| compound | system | functional | remark | result |
|---|---|---|---|---|
| the gas-phase reaction LuCl3 → LuCl2 + Cl | - | CCSD(T)//PBE0-D3(BJ) | not checked against measurements | bond dissociation enthalpy, ΔH_298 496.9 kJ mol⁻¹ |
| gas-phase reaction CoCl2(NHMe2) → CoCl2 + HNMe2 | - | r2SCAN-D4//PBE0-D3(BJ) | this method missed its lab check | bond dissociation enthalpy, ΔH_298 123.8 kJ mol⁻¹ |
| gas-phase reaction MnCp(C2H4)(CO)2 → MnCp(CO)2 + C2H4 | - | ωB97M(2)//PBE0-D3(BJ) | this method missed its lab check; far from the other functionals; a ground state's spin is unsure | bond dissociation enthalpy, ΔH_298 235.0 kJ mol⁻¹ |
| gas-phase reaction BMe2(NH2) → BMe(NH2) + Me | - | CCSD(T)//PBE0-D3(BJ) | not checked against measurements | bond dissociation enthalpy, ΔH_298 431.0 kJ mol⁻¹ |
| gas-phase reaction HfCl3(NC4H8) → HfCl3 + NC4H8 | NC4H8: pyrrolidino | PBE0-D3(BJ) | not checked against measurements | bond dissociation enthalpy, ΔH_298 383.1 kJ mol⁻¹; reaction entropy ΔS_r (298 K, 1 bar) 169 J/(mol K) |
| the gas-phase reaction CrBr3 → CrBr2 + Br | - | ωB97M(2)//PBE0-D3(BJ) | - | bond dissociation enthalpy, ΔH_298 234.5 kJ mol⁻¹ |
| the gas-phase reaction Hf(SiCl3)Cl3 → HfCl3 + SiCl3 | - | r2SCAN-D4//PBE0-D3(BJ) | not checked against measurements | bond dissociation enthalpy, ΔH_298 244.3 kJ mol⁻¹ |
| gas-phase reaction Be(OEt)2 → Be(OEt) + OEt | - | ωB97M(2)//PBE0-D3(BJ) | not checked against measurements | bond dissociation enthalpy, ΔH_298 502.3 kJ mol⁻¹ |
| the gas-phase reaction IrCp(CO)(PF3) → IrCp(PF3) + CO | - | ωB97M-V//PBE0-D3(BJ) | not checked against measurements | bond dissociation enthalpy, ΔH_298 279.6 kJ mol⁻¹; free energy change ΔG for the reaction at 298 K, 1 bar 230 kJ mol⁻¹; free energy change ΔG for the reaction at 500 K, 1 bar 195 kJ mol⁻¹; free energy change ΔG for the reaction at 700 K, 1 bar 161 kJ mol⁻¹ |
| the gas-phase reaction YCl3(thf) → YCl3 + THF | thf: tetrahydrofuran | ωB97M-V//PBE0-D3(BJ) | not checked against measurements | bond dissociation enthalpy, ΔH_298 151.7 kJ mol⁻¹; free energy change ΔG for the reaction at 298 K, 1 bar 109 kJ mol⁻¹; free energy change ΔG for the reaction at 500 K, 1 bar 77 kJ mol⁻¹; free energy change ΔG for the reaction at 700 K, 1 bar 46 kJ mol⁻¹ |
| gas-phase reaction As(hmds)3 → As(hmds)2 + hmds | hmds: bis(trimethylsilyl)amido | PBE0-D3(BJ) | not checked against measurements | bond dissociation enthalpy, ΔH_298 233.8 kJ mol⁻¹; reaction entropy ΔS_r (298 K, 1 bar) 291 J/(mol K) |
| the gas-phase reaction Ta(NEt)H3 → Ta(NEt)H2 + H | - | r2SCAN-D4//PBE0-D3(BJ) | not checked against measurements | bond dissociation enthalpy, ΔH_298 327.0 kJ mol⁻¹ |
| gas-phase reaction Sc(tfac)3 → Sc(tfac)2 + tfac | tfac: trifluoroacetylacetonato | ωB97M-V//PBE0-D3(BJ) | not checked against measurements; the functionals disagree widely | bond dissociation enthalpy, ΔH_298 486.4 kJ mol⁻¹; free energy change ΔG for the reaction at 298 K, 1 bar 426 kJ mol⁻¹; free energy change ΔG for the reaction at 500 K, 1 bar 380 kJ mol⁻¹; free energy change ΔG for the reaction at 700 K, 1 bar 334 kJ mol⁻¹ |
| gas-phase reaction ScBr → Sc + Br | - | CCSD(T)//PBE0-D3(BJ) | not checked against measurements; a ground state's spin is unsure; the program warned about an electronic state | bond dissociation enthalpy, ΔH_298 372.4 kJ mol⁻¹ |
| gas-phase reaction Ru(acac)2 → Ru(acac) + acac | acac: acetylacetonato | PBE0-D3(BJ) | not checked against measurements; a ground state's spin is unsure | bond dissociation enthalpy, ΔH_298 439.9 kJ mol⁻¹; reaction entropy ΔS_r (298 K, 1 bar) 215 J/(mol K) |
| the gas-phase reaction ZrCl(OiPr)3 → ZrCl(OiPr)2 + OiPr | - | PBE0-D3(BJ) | not checked against measurements | bond dissociation enthalpy, ΔH_298 468.9 kJ mol⁻¹; reaction entropy ΔS_r (298 K, 1 bar) 192 J/(mol K) |
| gas-phase reaction Zr(MeCp)(NEt2)3 → Zr(MeCp)(NEt2)2 + NEt2 | - | PBE0-D3(BJ) | not checked against measurements | bond dissociation enthalpy, ΔH_298 325.0 kJ mol⁻¹; reaction entropy ΔS_r (298 K, 1 bar) 221 J/(mol K) |
| gas-phase reaction HfCl4(NMe3) → HfCl4 + NMe3 | - | CCSD(T)//PBE0-D3(BJ) | not checked against measurements | bond dissociation enthalpy, ΔH_298 106.5 kJ mol⁻¹ |
| gas-phase reaction GeMe3(OH) → GeMe2(OH) + Me | - | ωB97M(2)//PBE0-D3(BJ) | - | bond dissociation enthalpy, ΔH_298 341.0 kJ mol⁻¹ |
| gas-phase reaction ReCp(CO)2(N2) → ReCp(CO)2 + N2 | - | r2SCAN-D4//PBE0-D3(BJ) | not checked against measurements | bond dissociation enthalpy, ΔH_298 172.6 kJ mol⁻¹ |
| the gas-phase reaction IrCp(CO)(PEt3) → IrCp(PEt3) + CO | - | r2SCAN-D4//PBE0-D3(BJ) | not checked against measurements; a species has a lower, rearranged form | bond dissociation enthalpy, ΔH_298 325.8 kJ mol⁻¹ |
| the gas-phase reaction HfPh(NMe2)3 → Hf(NMe2)3 + Ph | - | r2SCAN-D4//PBE0-D3(BJ) | not checked against measurements | bond dissociation enthalpy, ΔH_298 351.0 kJ mol⁻¹ |
| gas-phase reaction BiMe2Et → BiMe2 + Et | - | PBE0-D3(BJ) | not checked against measurements | bond dissociation enthalpy, ΔH_298 193.6 kJ mol⁻¹; reaction entropy ΔS_r (298 K, 1 bar) 177 J/(mol K) |
| gas-phase reaction ZrCp2(NEt2)2 → ZrCp2(NEt2) + NEt2 | - | PBE0-D3(BJ) | not checked against measurements | bond dissociation enthalpy, ΔH_298 262.0 kJ mol⁻¹; reaction entropy ΔS_r (298 K, 1 bar) 217 J/(mol K) |
| the gas-phase reaction Si(OMe)4 → Si(OMe)3 + OMe | - | ωB97M-V//PBE0-D3(BJ) in PySCF | not checked against measurements | bond dissociation enthalpy, ΔH_298 520.7 kJ mol⁻¹ |
| gas-phase reaction TaCl4(NEt2) → TaCl4 + NEt2 | - | CCSD(T)//PBE0-D3(BJ) | not checked against measurements | bond dissociation enthalpy, ΔH_298 322.9 kJ mol⁻¹ |
| gas-phase reaction BiMe2(tBu) → BiMe2 + tBu | - | r2SCAN-D4//PBE0-D3(BJ) | not checked against measurements | bond dissociation enthalpy, ΔH_298 155.8 kJ mol⁻¹ |
| the gas-phase reaction B(iPr)Cl2 → BCl2 + iPr | - | ωB97M-V//PBE0-D3(BJ) | not checked against measurements | bond dissociation enthalpy, ΔH_298 420.6 kJ mol⁻¹; free energy change ΔG for the reaction at 298 K, 1 bar 366 kJ mol⁻¹; free energy change ΔG for the reaction at 500 K, 1 bar 328 kJ mol⁻¹; free energy change ΔG for the reaction at 700 K, 1 bar 290 kJ mol⁻¹ |
| gas-phase reaction In(CF3)Cl2 → InCl2 + CF3 | - | CCSD(T)//PBE0-D3(BJ) | not checked against measurements | bond dissociation enthalpy, ΔH_298 227.9 kJ mol⁻¹ |
| gas-phase reaction Rh(allyl)(chd) → Rh(allyl) + chd | chd: 1,3-cyclohexadiene | PBE0-D3(BJ) | not checked against measurements | bond dissociation enthalpy, ΔH_298 242.8 kJ mol⁻¹; reaction entropy ΔS_r (298 K, 1 bar) 187 J/(mol K) |
| gas-phase reaction RhCp(CO)(N2) → RhCp(CO) + N2 | - | r2SCAN-D4//PBE0-D3(BJ) | not checked against measurements; the program warned about an electronic state; a ground state's spin is unsure | bond dissociation enthalpy, ΔH_298 128.1 kJ mol⁻¹ |
| gas-phase reaction PbMe4 → PbMe3 + Me | - | CCSD(T)//PBE0-D3(BJ) | - | bond dissociation enthalpy, ΔH_298 240.0 kJ mol⁻¹ |